Calculated properties

formula; symmetry; case; theory; remark; net spin moment [Bohr magnetons per atom]
Cr7S8; C2/m; on the lattice of Cr7Se8; DFT (r2SCAN); -; 1.73
VAu3; P63/mmc, #194; -; MN15-L; -; 0.00
Pu4BiSb3; Pm-3m, #221; -; v2-sregTM; -; 2.50
V4ZrS10; P-3m1, #164; -; TASK; -; 0.27
Hf2FeIr; P4/mmm, #123; -; PBEsol+SOC; -; 0.18
CoFCl; P21/m; spins 90° spiral; hybrid DFT (HSE06); -; 0.00
MoAg2; Immm, #71; -; WC; doubtful; 0.33
Pt6Mn5Fe; C2/m, #12; -; hybrid DFT (HSE06); -; 2.25